First-principles data

Within DFT-r2SCAN, Co at the Σ7 (0001) twist grain boundary in hcp Ru (preferred segregation site, areal solute density 1/1.33 nm⁻²) is found to have a solute-to-nearest-Ru distance for the Co solute of 2.45 Å, a Bader charge of the cobalt solute of 0.22 e, a μ_Hirshfeld(Co solute) of 1.78 μB and a cobalt solute atomic volume from Voronoi analysis of 13.9 Å^3.